Calculated properties

At the r2SCAN meta-GGA level, Gd$_{3}$Lu$_{4}$ScH$_{8}$O$_{8}$ (P-4, #81) (remark: the magnetic order is undecided) shows a max. atomic moment of 6.83 Bohr magnetons, a magnetisation μ$_{0M}$ of 0.29 T and an energy of the lowest non-ferromagnetic order relative to the ferromagnetic state of -2 meV per magnetic atom.
At the r2SCAN meta-GGA level, Sc2O (P42/mnm) shows a max. atomic moment of 0.09 Bohr magnetons, a magnetisation μ$_{0M}$ of 0.00 T, an absolute spin polarisation at the Fermi level of 0.00 % and an energy of the lowest non-ferromagnetic order relative to the ferromagnetic state of -7 meV per magnetic atom.
According to r2SCAN+rVV10, LiVSiS$_{3}$ (P-31m, #162) has a max. atomic moment of 2.34 Bohr magnetons, a magnetisation μ$_{0M}$ of 0.00 T and an energy of the lowest non-ferromagnetic order relative to the ferromagnetic state of -175 meV per magnetic atom.
According to r2SCANh, In$_{16}$RuMo$_{7}$O$_{48}$ (Cmmm, #65) (remark: the magnetic order is undecided) has a max. atomic moment of 1.14 Bohr magnetons and a magnetisation μ$_{0M}$ of 0.03 T.
At the r2SCAN+U level, Cr$_{2}$TiO$_{5}$ (P-1, #2) shows a max. atomic moment of 2.42 Bohr magnetons, a magnetisation μ$_{0M}$ of 0.00 T and an energy of the lowest non-ferromagnetic order relative to the ferromagnetic state of -14 meV per magnetic atom.
At the r2SCAN meta-GGA level, Mn$_{2}$Os$_{3}$Si (Cmcm, #63) shows a max. atomic moment of 3.23 Bohr magnetons, a magnetisation μ$_{0M}$ of 0.89 T, an absolute spin polarisation at the Fermi level of 100 % and an energy of the lowest non-ferromagnetic order relative to the ferromagnetic state of 39 meV per magnetic atom.
According to r2SCAN+rVV10, Rb$_{6}$Cr$_{2}$Se$_{7}$ (C2, #5) (remark: the magnetic order is undecided) has a max. atomic moment of 2.08 Bohr magnetons, a magnetisation μ$_{0M}$ of 0.09 T and an energy of the lowest non-ferromagnetic order relative to the ferromagnetic state of 0.0 meV per magnetic atom.
At the r2SCAN meta-GGA level, Ba$_{3}$Sr$_{2}$Sc$_{4}$NbO$_{13}$ (P-1, #2) (remark: the magnetic order is undecided) shows a max. atomic moment of 0.05 Bohr magnetons and a magnetisation μ$_{0M}$ of 0.03 T.